Compound; Space group; System; Functional; Remark; Calculated min. direct gap [eV]
CsZnBiBr6; P312; -; DFT-HSE06; -; 4.411
ordered Sc0.75Ga0.25N; Pmmm; (010) plane strained biaxially by +0.8%; WC; -; 0.463
Sn4PbGeS2Te4; Cm; -; r2SCAN0; doubtful; 0.927
BaKAuF6; C2; in the unit cell of BaAgAuF6; DFT-HSE06; doubtful: this method may have relaxed the cell to another structure than the given one; 3.595
GaAl2P2As; P3m1; uniaxial strain ε = +1% along [11-20]; ωB97X; -; 6.992
ordered Ge0.25Si0.75; Cmcm; (001) plane strained biaxially by -1.5%; DFT-HSE06; -; 0.981
TiSiO4 (titanium orthosilicate); P2/c; -; DFT-HSE06; -; 4.298
CsKZrF6; P312; -1.5% biaxial strain in the (10-10) plane; TASK; -; 8.797